We ran MACE-MPA-0 (machine-learned potential) on the point defect Pb_{Ag} in chalcopyrite silver aluminium diselenide (No. 122) (1 in 10) and found that its substitutional energy is 0.5 eV.

We ran r2SCAN+SOC on Se substituting for S (site 1 of 2) in Nb2S (C2/m) (1 in 12) (remark: doubtful: it includes the strain energy of another functional's geometry) and found that its substitutional energy is 0.6 eV.

When niobium-site vanadium (8-fold site) in Nb4Mo3Cr (No. 123) (1 in 16) is calculated with SevenNet-0 (machine-learned potential), the substitutional energy is 0.6 eV.

When the point defect Hg_{Ga} (4-fold site) in ScIr2Ga7 (No. 69) (1 in 21) is calculated with SevenNet-l3i5 (machine-learned potential), the substitutional energy is 0.8 eV.

We ran GGA-PBEsol on the point defect Ru_{Ta} (site 2 of 2) in orthorhombic tritantalum pentanitride (1 in 18) (remark: doubtful) and found that its substitutional energy is 6.0 eV.

When the point defect Ir_{Ga} in gallium monoarsenide (1 in 16) is calculated with r²SCAN, the substitutional energy is 2.3 eV.

When the point defect Al_{Zn} (next to 4 Au and 4 Zn) in ZrAuZn2 (No. 216) (1 in 16) is calculated with r²SCAN, the substitutional energy is -0.1 eV.

When the point defect Mo_{Sc} in AlB2-type scandium diboride (No. 191) (1 in 18) is calculated with r²SCAN, the substitutional energy is 0.3 eV.

We ran MACE-MPA-0 (machine-learned potential) on the point defect H_{O} in gahnite (zinc aluminate) (1 in 16) and found that its substitutional energy is 5.0 eV.

We ran SevenNet-0 (machine-learned potential) on Be substituting for Ga in zinc-blende GaSb (F-43m) (1 in 16) and found that its substitutional energy is 0.4 eV.

We ran HSE on Cu substituting for Ta in wolframite InTaO4 (P2/c) (1 in 4) and found that its substitutional energy is 14.1 eV.

When In substituting for Sn in ZrSnS2Se2 (C2/m) (1 in 6) is calculated with HSE06+D3(BJ) (remark: doubtful: it includes the strain energy of another functional's geometry), the substitutional energy is 0.6 eV.

When C substituting for S in Y8BTe4S3 (R-3m) (1 in 6) is calculated with optPBE-vdW (remark: doubtful: it includes the strain energy of another functional's geometry), the substitutional energy is 3.1 eV.

We ran optPBE-vdW on Cd substituting for Zn in Pt2PdZn4 (I4/mmm) (1 in 16) (remark: doubtful: it includes the strain energy of another functional's geometry) and found that its substitutional energy is 0.5 eV.

We ran r²SCAN on the point defect Pt_{Cu} in AgCu2O4 (No. 15) (1 in 8) and found that its substitutional energy is 0.0 eV.

When Mg substituting for Hf (15-fold site) in Hf3AlN (Cmcm) (1 in 18) is calculated with GGA-PBEsol, the substitutional energy is 1.7 eV.